Calculated properties

Calculations on interstitial B in monoclinic HfO2 (P21/c) (net spin 1 μB at charge 0 and 0 μB at charge -1) with HSE06 (remark: one charge is never the lowest (negative U); one vibration describes it poorly; such barriers missed their lab check, and real ones can be far lower) yield a classical electron-capture energy barrier from the crossing of the configuration-coordinate curves, initial charge 0 of 0.03 eV and an electron capture barrier from Marcus theory (initial charge state 0) of 0.03 eV.
Calculations on a defect pair of an interstitial H atom and a vacant O site in bixbyite In₂O₃ (Ia3̄, cubic) (net spin 1 μB at charge +2 and 0 μB at charge +1, in a metastable form at charge +1) with DD-r2SCAN (remark: one charge is never the lowest (negative U); the pair isn't bound at some charges; the host also self-traps holes; such barriers missed their lab check, and real ones can be far lower) yield a classical hole-capture energy barrier from the crossing of the configuration-coordinate curves, initial charge +1 of 1.43 eV.
With HSE06, we obtain for a vacant O site in beta-Ga₂O₃ (C2/m, monoclinic) (on the O site with 3 Ga neighbours at a mean 1.91 Å, net spin 1 μB at charge +1 and 0 μB at charge 0, in a metastable form at charge 0) (remark: one charge is never the lowest (negative U); the host also self-traps holes; such barriers missed their lab check, and real ones can be far lower) a classical hole-capture energy barrier from the crossing of the configuration-coordinate curves, initial charge 0 of 0.42 eV and a ΔEb for h⁺ capture (Marcus), initial charge state 0 of 0.43 eV.
With r2SCAN, we obtain for a Pb substitutional on Ga in wurtzite GaN (P6₃mc, hexagonal) (net spin 0 μB at charge +1 and 1 μB at charge 0) (remark: from an extrapolated curve; such barriers missed their lab check, and real ones can be far lower) a classical electron-capture energy barrier from the crossing of the configuration-coordinate curves, initial charge +1 of 0.03 eV, an electron capture barrier from Marcus theory (initial charge state +1) of 0.03 eV and a ΔEb for h⁺ capture (Marcus), initial charge state 0 of 0.90 eV.